Simulation summary

compound	case	method	remark	result
cobalt–arsenic neutral-atom pair in isolation	lowest-lying state found, central collision (b = 0), energy in the centre-of-mass frame	scalar-relativistic ωB97M-V	not checked against measurements	distance of closest approach at 1 eV 1.727 angstrom; distance of closest approach at 3 eV 1.630 angstrom; distance of closest approach at 10 eV 1.450 angstrom; distance of closest approach at 30 eV 1.240 angstrom; distance of closest approach at 100 eV 0.998 angstrom; distance of closest approach at 300 eV 0.782 angstrom
an isolated pair of neutral Ge and Sr atoms	lowest electronic state found, head-on collision, by centre-of-mass energy	scalar-relativistic LDA	not checked against measurements	distance of closest approach at 1000 eV 0.612 angstrom; distance of closest approach at 3000 eV 0.4291 angstrom
manganese–lutetium neutral-atom pair in isolation	lowest-lying state found, central collision (b = 0), energy in the centre-of-mass frame	scalar-relativistic MP2	not checked against measurements; far from CCSD(T), as second order isn't enough	distance of closest approach at 10 eV 1.403 angstrom; distance of closest approach at 30 eV 1.237 angstrom
nickel–molybdenum neutral-atom pair in isolation	lowest-lying state found, central collision (b = 0), energy in the centre-of-mass frame	scalar-relativistic Hartree-Fock	not checked against measurements	distance of closest approach at 3 eV 2.053 angstrom; distance of closest approach at 10 eV 1.662 angstrom; distance of closest approach at 30 eV 1.307 angstrom; distance of closest approach at 100 eV 1.025 angstrom; distance of closest approach at 300 eV 0.805 angstrom; distance of closest approach at 1000 eV 0.603 angstrom
rhodium–tellurium neutral-atom pair in isolation	lowest-lying state found, central collision (b = 0), energy in the centre-of-mass frame	scalar-relativistic CCSD(T)	not checked against measurements	distance of closest approach at 1 eV 1.903 angstrom; distance of closest approach at 3 eV 1.827 angstrom; distance of closest approach at 10 eV 1.674 angstrom; distance of closest approach at 30 eV 1.478 angstrom; distance of closest approach at 100 eV 1.222 angstrom
an isolated pair of neutral Be and Cr atoms	lowest electronic state found, head-on collision, by centre-of-mass energy	scalar-relativistic Hartree-Fock	not checked against measurements	distance of closest approach at 1000 eV 0.287 angstrom; distance of closest approach at 3000 eV 0.1687 angstrom
nickel–rubidium neutral-atom pair in isolation	lowest-lying state found, central collision (b = 0), energy in the centre-of-mass frame	scalar-relativistic PBE0	not checked against measurements	distance of closest approach at 1 eV 1.928 angstrom; distance of closest approach at 3 eV 1.710 angstrom; distance of closest approach at 10 eV 1.483 angstrom; distance of closest approach at 30 eV 1.262 angstrom; distance of closest approach at 100 eV 1.010 angstrom; distance of closest approach at 300 eV 0.800 angstrom
an isolated pair of neutral Cl and Hg atoms	lowest electronic state found, head-on collision, by centre-of-mass energy	scalar-relativistic Hartree-Fock	not checked against measurements	distance of closest approach at 1 eV 1.983 angstrom; distance of closest approach at 3 eV 1.850 angstrom; distance of closest approach at 10 eV 1.634 angstrom; distance of closest approach at 30 eV 1.389 angstrom; distance of closest approach at 100 eV 1.098 angstrom; distance of closest approach at 300 eV 0.854 angstrom
chlorine–manganese neutral-atom pair in isolation	lowest-lying state found, central collision (b = 0), energy in the centre-of-mass frame	scalar-relativistic ωB97M-V	not checked against measurements	distance of closest approach at 1000 eV 0.4729 angstrom; distance of closest approach at 3000 eV 0.3149 angstrom
palladium–xenon neutral-atom pair in isolation	lowest-lying state found, central collision (b = 0), energy in the centre-of-mass frame	scalar-relativistic MP2	not checked against measurements	distance of closest approach at 1 eV 2.060 angstrom; distance of closest approach at 3 eV 1.930 angstrom; distance of closest approach at 10 eV 1.724 angstrom; distance of closest approach at 30 eV 1.494 angstrom; distance of closest approach at 100 eV 1.227 angstrom; distance of closest approach at 3000 eV 0.523 angstrom
palladium–lutetium neutral-atom pair in isolation	lowest-lying state found, central collision (b = 0), energy in the centre-of-mass frame	scalar-relativistic PBE0	not checked against measurements	distance of closest approach at 1000 eV 0.713 angstrom; distance of closest approach at 3000 eV 0.527 angstrom
silicon–scandium neutral-atom pair in isolation	lowest-lying state found, central collision (b = 0), energy in the centre-of-mass frame	scalar-relativistic Hartree-Fock	not checked against measurements	distance of closest approach at 1000 eV 0.4359 angstrom; distance of closest approach at 3000 eV 0.2789 angstrom
scandium–nickel neutral-atom pair in isolation	lowest-lying state found, central collision (b = 0), energy in the centre-of-mass frame	scalar-relativistic PBE0	not checked against measurements	distance of closest approach at 1000 eV 0.510 angstrom; distance of closest approach at 3000 eV 0.3442 angstrom
nitrogen–platinum neutral-atom pair in isolation	lowest-lying state found, central collision (b = 0), energy in the centre-of-mass frame	scalar-relativistic PBE0	not checked against measurements	distance of closest approach at 300 eV 0.671 angstrom; distance of closest approach at 1000 eV 0.4704 angstrom; distance of closest approach at 3000 eV 0.3165 angstrom
an isolated pair of neutral C and W atoms	lowest electronic state found, head-on collision, by centre-of-mass energy	scalar-relativistic r2SCAN	not checked against measurements; lacks spin-orbit coupling, which matters here	distance of closest approach at 1 eV 1.332 angstrom; distance of closest approach at 3 eV 1.292 angstrom; distance of closest approach at 10 eV 1.194 angstrom; distance of closest approach at 30 eV 1.043 angstrom; distance of closest approach at 100 eV 0.837 angstrom
gallium–hafnium neutral-atom pair in isolation	lowest-lying state found, central collision (b = 0), energy in the centre-of-mass frame	scalar-relativistic MP2	not checked against measurements; lacks spin-orbit coupling, which matters here	distance of closest approach at 1 eV 2.020 angstrom; distance of closest approach at 3 eV 1.878 angstrom; distance of closest approach at 10 eV 1.632 angstrom; distance of closest approach at 30 eV 1.382 angstrom; distance of closest approach at 100 eV 1.110 angstrom
an isolated pair of neutral In and Te atoms	lowest electronic state found, head-on collision, by centre-of-mass energy	scalar-relativistic MP2	not checked against measurements	distance of closest approach at 1 eV 2.012 angstrom; distance of closest approach at 3 eV 1.923 angstrom; distance of closest approach at 10 eV 1.745 angstrom; distance of closest approach at 30 eV 1.517 angstrom; distance of closest approach at 100 eV 1.240 angstrom; distance of closest approach at 300 eV 0.996 angstrom
magnesium–molybdenum neutral-atom pair in isolation	lowest-lying state found, central collision (b = 0), energy in the centre-of-mass frame	scalar-relativistic Hartree-Fock	not checked against measurements	distance of closest approach at 1000 eV 0.502 angstrom; distance of closest approach at 3000 eV 0.3302 angstrom
an isolated pair of neutral Be and La atoms	lowest electronic state found, head-on collision, by centre-of-mass energy	scalar-relativistic r2SCAN	not checked against measurements	distance of closest approach at 300 eV 0.597 angstrom; distance of closest approach at 1000 eV 0.3834 angstrom; distance of closest approach at 3000 eV 0.2389 angstrom
an isolated pair of neutral Li and In atoms	lowest electronic state found, head-on collision, by centre-of-mass energy	scalar-relativistic CCSD(T)	not checked against measurements	distance of closest approach at 1 eV 1.920 angstrom; distance of closest approach at 3 eV 1.655 angstrom; distance of closest approach at 10 eV 1.314 angstrom; distance of closest approach at 30 eV 1.023 angstrom; distance of closest approach at 100 eV 0.750 angstrom; distance of closest approach at 300 eV 0.519 angstrom
helium–osmium neutral-atom pair in isolation	lowest-lying state found, central collision (b = 0), energy in the centre-of-mass frame	scalar-relativistic PBE0	not checked against measurements	distance of closest approach at 300 eV 0.4737 angstrom; distance of closest approach at 1000 eV 0.3002 angstrom; distance of closest approach at 3000 eV 0.1841 angstrom
an isolated pair of neutral Te and La atoms	lowest electronic state found, head-on collision, by centre-of-mass energy	scalar-relativistic ωB97M-V	not checked against measurements	distance of closest approach at 1 eV 2.131 angstrom; distance of closest approach at 3 eV 2.061 angstrom; distance of closest approach at 10 eV 1.898 angstrom; distance of closest approach at 30 eV 1.655 angstrom; distance of closest approach at 100 eV 1.322 angstrom; distance of closest approach at 300 eV 1.023 angstrom
hydrogen–manganese neutral-atom pair in isolation	lowest-lying state found, central collision (b = 0), energy in the centre-of-mass frame	scalar-relativistic PBE0	not checked against measurements	distance of closest approach at 1 eV 1.122 angstrom; distance of closest approach at 3 eV 1.018 angstrom; distance of closest approach at 10 eV 0.833 angstrom; distance of closest approach at 30 eV 0.631 angstrom; distance of closest approach at 100 eV 0.4316 angstrom; distance of closest approach at 300 eV 0.2827 angstrom
xenon–bismuth neutral-atom pair in isolation	lowest-lying state found, central collision (b = 0), energy in the centre-of-mass frame	scalar-relativistic PBE0	not checked against measurements	distance of closest approach at 300 eV 1.070 angstrom; distance of closest approach at 1000 eV 0.798 angstrom; distance of closest approach at 3000 eV 0.583 angstrom